First-principles data

Task: estimate the r²SCAN result for LiRuO2 [Pnnm].
Answer: permittivity at 633 nm (ε1) 5.0 and permittivity at 633 nm (ε2) 9.4

Task: estimate the r²SCAN result for La3Ir2Si2 [Cmcm].
Answer: permittivity at 633 nm (ε1) 3.9 and permittivity at 633 nm (ε2) 16

Q: What does r²SCAN give for Mg3Ir2Si [Fd-3m]?
A: The permittivity at 633 nm (ε1) is 7.2 and the permittivity at 633 nm (ε2) is 21.

Q: What does r2SCAN+rVV10 give for La6Sn2ON [Fm-3m]?
A: The permittivity at 633 nm (ε1) is 1.9 and the permittivity at 633 nm (ε2) is 14.

Q: What does r²SCAN give for Hf2PdAl2 [P4/mbm]?
A: The permittivity at 633 nm (ε1) is 5.1 and the permittivity at 633 nm (ε2) is 24.

Q: What does r²SCAN give for Zr3NiIr2Zn2Al [Amm2]?
A: The permittivity at 633 nm (ε1) is 5.1 and the permittivity at 633 nm (ε2) is 24.

Q: What does r²SCAN give for Pd4Ag3 [I4/mmm]?
A: The permittivity at 633 nm (ε1) is -9.1 and the permittivity at 633 nm (ε2) is 17.

Task: estimate the r²SCAN result for Y3Al2Si4 [C2/m].
Answer: permittivity at 633 nm (ε1) -7.4 and permittivity at 633 nm (ε2) 23

Q: What does r²SCAN give for Ta2Nb3Ru3 [R3m]?
A: The permittivity at 633 nm (ε1) is 6.3 and the permittivity at 633 nm (ε2) is 42.

Task: estimate the r²SCAN result for RhPd6Pt [P4/mmm].
Answer: permittivity at 633 nm (ε1) -20 and permittivity at 633 nm (ε2) 22

Q: What does r²SCAN give for NbCrB2 [Amm2]?
A: The permittivity at 633 nm (ε1) is 6.7 and the permittivity at 633 nm (ε2) is 20.

Q: What does r²SCAN give for La2InSi2 [Pbam]?
A: The permittivity at 633 nm (ε1) is 2.7 and the permittivity at 633 nm (ε2) is 25.